{"formula": "Ru(PhEt) adsorbed on Ru(10-11)", "case": "PhEt: ethylbenzene", "xc": "rev-vdW-DF2", "shortest bond between an Ru atom of the adsorbate and an Ru atom of the surface [Å]": 2.56, "longest C–C bond in the adsorbed species [Å]": 1.52, "d_max(Ru-C) within the adsorbate [Å]": 2.32}
{"formula": "gaseous PH2Br", "case": "name: bromophosphine", "xc": "ωB97M-V without VV10//ωB97X-D3(BJ)", "μ_tot [D]": 1.42, "mean static electronic polarizability ⟨α⟩ [Å^3]": 7.50}
{"formula": "CrB-type HfAl", "sg": "Cmcm", "case": "r2SCAN structure, axes a < c < b", "xc": "LAK", "ballistic-limit conductance per cross-sectional area, current crossing the (001) plane [×10¹⁵ S/m²]": 0.441, "ballistic-limit conductance per cross-sectional area, current crossing the (100) plane [×10¹⁵ S/m²]": 0.834, "ballistic-limit conductance per cross-sectional area, current crossing the (010) plane [×10¹⁵ S/m²]": 0.409, "ballistic-limit conductance per cross-sectional area, current crossing the (110) plane [×10¹⁵ S/m²]": 0.816, "ballistic-limit conductance per cross-sectional area, current crossing the (101) plane [×10¹⁵ S/m²]": 0.747, "ballistic-limit conductance per cross-sectional area, current crossing the (011) plane [×10¹⁵ S/m²]": 0.436}
{"formula": "Si0.5Ge0.5(100)-(2×1):H with one H per dimer atom", "case": "surface Si atom (bonded to H and 2 Ge, and to O of the adsorbate; 0.6 Å above the adsorbate-free surface's top heavy atom) beside reacted O2 (inserted into a surface Si-Si bond), surface coverage 0.82 nm⁻²", "xc": "r²SCAN on r²SCAN+rVV10 geometries", "remark": "one random arrangement of the alloy; other products may be lower", "Q_Bader of Si (ground state) [e]": 1.64, "Bader atomic charge q(Si) in the core-hole final state, hole charge counted [e]": 0.92}
{"formula": "otherwise H-terminated Si(001)-(2×1)", "case": "reaction CH2CH(CH3)2* → H* + CH2C(CH3)2(g) (β-hydride elimination; the group's β H atom goes to the Si atom that bore the alkyl) at the two atoms of one dimer (Si-CH2CH(CH3)2 and Si-H), simulation cell of area 2.36 nm²", "xc": "transition-state theory on RPBE//r²SCAN+rVV10", "remark": "not checked against measurements", "log₁₀ k at 400 °C (barrier crossing, k in s⁻¹)": -7.5, "log₁₀ k at 600 °C (barrier crossing, k in s⁻¹)": -2.7, "log₁₀ k at 800 °C (barrier crossing, k in s⁻¹)": 0.4, "log₁₀ k at 1000 °C (barrier crossing, k in s⁻¹)": 2.4}
{"formula": "Ru2Al3", "sg": "I4/mmm", "case": "Co on Al's site, the 2a Al site", "xc": "PBEsol + defect scattering theory", "remark": "not checked against measurements; it's magnetic in only some functionals", "Tr(Δρ_0)/(3c) (c → 0) [μΩ cm per at.%]": 62.9}
{"formula": "pair of neutral Al and As atoms in vacuum", "case": "lowest state found, impact parameter b = 0, vs. E_cm", "xc": "scalar-relativistic LDA", "remark": "not checked against measurements", "distance of closest approach at 1 eV [Å]": 1.680, "distance of closest approach at 3 eV [Å]": 1.599, "distance of closest approach at 10 eV [Å]": 1.425, "distance of closest approach at 30 eV [Å]": 1.190, "distance of closest approach at 100 eV [Å]": 0.908, "distance of closest approach at 300 eV [Å]": 0.690}
{"formula": "platinum dialuminide", "sg": "Fm-3m", "case": "H_i diffusion, tunneling neglected", "xc": "r²SCAN+rVV10 + harmonic transition-state theory on rescaled r²SCAN geometries and vibrations", "remark": "not checked against measurements; the saddle has a very soft mode, so its vibrations are rough", "common logarithm of the diffusion constant in m² s⁻¹ at 100 °C": -9.4, "common logarithm of the diffusion constant in m² s⁻¹ at 400 °C": -8.0, "common logarithm of the diffusion constant in m² s⁻¹ at 800 °C": -7.4, "apparent activation energy of the diffusion coefficient at 400 °C [eV]": 0.22, "log₁₀ of the diffusivity prefactor in m²/s at 400 °C": -6.4}
{"formula": "monoclinic gallium(III) oxide", "case": "interstitial aluminum", "xc": "DD-RSH-CAM", "remark": "this charge state isn't settled", "shortest Al–O separation, defect charge +3 [Å]": 1.78, "shortest Al–O separation, defect charge +1 [Å]": 1.76}
{"formula": "O interstitial in amorphous In-Ga-Zn-O (In:Ga:Zn = 1:3:6)", "case": "peroxide site, bond lengths at q = 0: O(1)–Ga 1.88 Å, O(1)–Zn 2.04 Å, O(2)–Ga 1.99 Å, O(2)–Zn 2.00 Å", "xc": "hybrid DFT (HSE06)", "remark": "a learned potential made the glass; not checked against measurements, and a related check on crystals missed; a single hole may be bound too weakly; one site in one model; a lower form of another sort isn't counted", "(-1/0) charge transition level below the CBM [eV]": 0.46, "(-2/-1) charge transition level below the CBM [eV]": 1.72, "(-1/0) charge transition level above the VBM [eV]": 2.16, "(-2/-1) charge transition level above the VBM [eV]": 0.90}
{"formula": "amorphous InGaZnO4", "case": "Ga atom (with a share of the trapped electrons; neighbours O at 1.85, 1.86 and 1.93 Å; nearest metal Zn at 2.55 Å; 3.03 Å from the defect) at interstitial H (charge -1; as a hydroxyl; nearest metals Zn at 2.5 Å, Zn at 2.5 Å, Ga at 2.7 Å, In at 2.9 Å and Ga at 3.0 Å)", "xc": "LAK on r²SCAN geometries", "remark": "such values missed their lab check; a learned potential made the glass; it may ionize in a larger cell; metals trap two of the electrons, and in HSE06 such forms are almost never as stable as charge +1", "C_Q(⁷¹Ga) [MHz]": 14.6, "quadrupolar asymmetry parameter η_Q": 0.63}
{"formula": "In2O3 in the amorphous state", "case": "O atom (neighbours In at 2.09 Å (which has 6 O), In at 2.09 Å (5 O), In at 2.23 Å (5 O); 3.59 Å from the defect) at an O vacancy (charge +2; the missing O was bonded to 3 In; nearest metals In at 2.5 Å, In at 2.9 Å, In at 3.2 Å, In at 3.6 Å and In at 3.8 Å), 1 eV broadening, energies calibrated against the measured ZnO peak", "xc": "r²SCAN with half a core hole", "remark": "not checked against measurements; a learned potential made the glass; includes a lasting rearrangement of the glass", "O K-edge σ_abs at peak 1 of 4 [Mb]": 1.23, "σ_peak (O K-edge, 2nd of 4 peaks) [Mb]": 0.74, "O K-edge XAS peak height (absolute cross section, 3rd of 4 peaks) [Mb]": 0.72, "O K-edge XAS intensity at the top of peak 4 of 4 (as a cross section) [Mb]": 0.44}
{"formula": "gas-phase reaction [Hf(NHMe)4]2 → 2 Hf(NHMe)4", "xc": "r²SCAN-D4//PBE0-D3(BJ)", "remark": "not checked against measurements", "enthalpy of dissociation at 298 K [kJ mol⁻¹]": 151.5}
{"formula": "amorphous In-Ga oxide (In:Ga = 1:1)", "case": "In atom (bonded to 7 O; 2.69 Å from the defect) at interstitial H (charge +1; as a hydroxyl; nearest metals In at 2.6 Å, In at 2.7 Å, In at 2.7 Å, In at 3.0 Å and Ga at 3.0 Å)", "xc": "DFT (r2SCAN)", "remark": "such values missed their lab check, which had only other elements; a learned potential made the glass; includes a lasting rearrangement of the glass", "C_Q(¹¹⁵In) [MHz]": -198, "quadrupolar asymmetry parameter η_Q": 0.71}
{"formula": "YAl2Ge2", "sg": "P-3m1", "case": "r2SCAN structure", "xc": "DFT (PBEsol)", "ρ₀λ product along a (constant mean free path approximation) [×10⁻¹⁶ Ω m²]": 12.9, "(ρ₀λ)_c, constant mean free path [×10⁻¹⁶ Ω m²]": 78.4, "resistivity-mean free path product ρλ in the constant-λ approximation (from the orientationally averaged conductivity) [×10⁻¹⁶ Ω m²]": 17.9}
{"formula": "beta-silicon nitride", "sg": "P63/m", "case": "interstitial tantalum, charge +2, spin 3/2, about S6 symmetry, nucleus: Ta with 6 N at 2.37 Å, part of the defect and with the most spin", "xc": "DD-PBE0 on HSE06 geometries", "remark": "transition-metal guests' couplings missed their lab check; much of the isotropic part may be the PAW potential's error; the PAW potential made test molecules' isotropic parts too large; the orbital term is left out, and may be large; the isotropic part lacks core polarization", "isotropic hyperfine coupling constant of ¹⁸¹Ta [MHz]": 164}